Simulation summary

Crystal, Symmetry, Case, Method, Remark, E_exf (HSE06+TS) [meV/Å²]
TlO(OH), Cmc21, "scheme: MBD-FI, parts: layers", HSE06+TS (on r2SCAN+rVV10's structures), -, 59.8
Cu₅CdSi₈O₂₀(OH)₄, #2, "scheme: MBD-FI, parts: layers", HSE06+TS (on r2SCAN+U+rVV10's structures), -, 19.9
PdTe2, P-3m1, "scheme: MBD-FI, parts: layers", HSE06+TS (on r2SCAN+rVV10's structures), -, 42.1
Fe₃Si₄O₁₀(OH)₂, #1, "scheme: MBD-FI, parts: layers", HSE06+TS (on r2SCAN+U+rVV10's structures), -, 21.8
Li2VO3(OH), P21, "scheme: MBD-FI, parts: layers", HSE06+TS (on r2SCAN+rVV10's structures), unreliable with an alkali metal, 92.1
AlMo₃Si₂(NH)₂(OH)N₆, #8, "scheme: MBD-FI, parts: layers", HSE06+TS (on r2SCAN+D4's structures), -, 131.7
LiBiO₂(OH)₂, #12, "scheme: MBD-FI, parts: layers", HSE06+TS (on r2SCAN+rVV10's structures), unreliable with an alkali metal, 67.7
Na₂Ge(OH)₆, #148, "scheme: MBD-FI, parts: layers", "HSE06+TS (on r2SCAN+rVV10's structures, with its gain from restacking)", unreliable with an alkali metal, 54.0
Co₆Ta₂O₉(TeO₃)₂, #155, "scheme: MBD-FI, parts: layers", HSE06+TS (on r2SCAN+U+rVV10's structures), -, 22.3